{"formula": "gas-phase transition state leading from RhCl3 and HF to the oxidative-addition product RhHCl3F", "case": "triplet pathway", "xc": "ωB97X-D3(BJ)", "d(F–H) of the breaking bond [Å]": 1.60, "order of the breaking fluorine-hydrogen bond from Mayer analysis": 0.16, "forming Rh–F bond length [Å]": 1.95, "BO_Mayer(Rh–F) of the forming bond": 0.59, "forming Rh–H bond length [Å]": 1.53, "BO_Mayer(Rh–H) of the forming bond": 0.73}
{"formula": "the reactant complex of the gas-phase oxidative addition Ru(CO)3 + HF → RuHF(CO)3", "case": "singlet", "xc": "ωB97X-D3(BJ)", "F–H separation for the bond that undergoes scission in the reaction [Å]": 0.94, "Mayer bond index of the F-H bond that the reaction cleaves": 0.92, "Ru-F internuclear distance for the bond formed in going from reactants to products [Å]": 2.31, "ruthenium-fluorine bond order from Mayer analysis for the bond that the reaction forms": 0.15, "Ru-H internuclear distance for the bond formed in going from reactants to products [Å]": 2.71, "ruthenium-hydrogen bond order from Mayer analysis for the bond that the reaction forms": 0.00}
{"formula": "Rh(CH2CHCH2)(CO) + HF → RhH(CH2CHCH2)F(CO) (gas phase, oxidative addition)", "xc": "ωB97X-D3(BJ)", "r_F–H (broken bond, product geometry) [Å]": 2.70, "MBO of the broken F–H bond in the product": 0.00, "distance between the newly bonded Rh and F atoms in the product [Å]": 1.98, "Mayer bond order of the product's new rhodium–fluorine bond": 0.62, "distance between the newly bonded Rh and H atoms in the product [Å]": 1.49, "Mayer bond order of the product's new rhodium–hydrogen bond": 0.95}
{"formula": "the reactant complex of the gas-phase oxidative addition TaHCp2 + HF → TaH2Cp2F", "case": "triplet", "xc": "ωB97X-D3(BJ)", "F–H separation for the bond that undergoes scission in the reaction [Å]": 0.96, "Mayer bond index of the F-H bond that the reaction cleaves": 0.84, "Ta-F internuclear distance for the bond formed in going from reactants to products [Å]": 3.48, "tantalum-fluorine bond order from Mayer analysis for the bond that the reaction forms": 0.07, "Ta-H internuclear distance for the bond formed in going from reactants to products [Å]": 2.65, "tantalum-hydrogen bond order from Mayer analysis for the bond that the reaction forms": 0.08}